Computed values

GeSi7C8 (space group Pm)
functional: PET-OMAD-S (machine-learned potential)
remark: without LO-TO splitting
highest-frequency Γ mode without LO–TO splitting: 892 cm-1

MoSeTe (space group P3m1), under biaxial strain of -0.75% in the (0001) plane
functional: DFT-LDA
calculated energy band gap: 0.33 eV

ZrNbF$_6$ (space group Fm-3m)
functional: DFT (PBE)
ΔH$_f$: -3.15 eV per atom

δ′-NbN (space group P63/mmc), -0.5% biaxial strain in the (0001) plane
functional: PET-OMat-S (machine-learned potential)
elastic strain energy: 1.140 meV atom⁻¹
mean in-plane normal stress in the tension-positive convention: -3.369 GPa

LaAgZn (space group P-6m2)
functional: DFT (PBE)
cell volume per atom: 23.9 Å³/atom

PtNi$_3$Al$_4$ (space group P4/mmm), under biaxial strain of +1% in the (100) plane
functional: DFT (PBE)
c: 2.975 Å
density: 7.727 g/cc
average nearest-neighbor distance: 2.525 Å
shortest Pt–neighbor distance in the first coordination shell: 2.624 Å
distance from platinum to the furthest atom in its first coordination sphere: 2.978 Å
lattice strain Δd/d$_0$ of the (100) planes: -1.425 %

tellurantimony (antimony telluride)
functional: B3LYP
calculated energy band gap: 0.74 eV
lab value: band gap 0.3 eV (rhombohedral)

wurtzite SiGe (space group P63mc)
functional: PW91
remark: doubtful: it includes the strain energy of another functional's geometry
ΔE relative to R3: -143.0 meV atom⁻¹

CoSn$_2$P$_2$O$_{10}$ (space group P2$_1$/c)
functional: PBE+U
net spin moment: 0.20 μB per atom

Y3TaO7 (space group C2221), +1% uniaxial strain along [010]
functional: HSE06@PBE
calculated E$_g$ (direct): 5.692 eV

BaTaO$_3$ (space group Pm-3m)
functional: DFT-LDA
bulk elastic modulus: 210 GPa

Ti$_2$CN (space group P4/mmm)
functional: DFT (PBE)
Fermi-level density of states: 0.326 states/eV per atom
average Fermi velocity: 5.893 10⁵ m/s